[PBEsol] Sc2Fe9Ga (space group P4/mmm, tetragonal): net magnetization = 1.65 μB/atom